First-principles data

Calculations on a neutral In-on-P antisite defect (In_P) (next to 1 Al, 2 Ga and 1 In) in ordered In₀.₅Ga₀.₂₅Al₀.₂₅P [Pc, #7] (32-atom cell, from the pure elements) with HSE06 yield a ΔE_f of 3.1 eV.
Calculations on Sn substituting for P in LaCrP2O8 [P-3] (1 in 6) with WC (remark: doubtful: it includes the strain energy of another functional's geometry) yield a substitution energy E_sub of 5.6 eV.
Calculations on Ge-site C (C_Ge) (site 1 of 5) in Sn₅Ge₅Si₂ [P3m1, #156] (1 in 15) with r2SCAN yield a substitution energy E_sub of 2.0 eV.
Calculations on Sn₃GaCo₂ [Fmm2, #42] with PET-OMat-S (machine-learned potential) yield a cell volume per atom of 18 Å3/atom.